Simulation summary

Within PBEsol, rock-salt LaO (Fm-3m) (remark: without LO-TO splitting) is found to have a highest Γ-point phonon frequency of 346 cm⁻¹.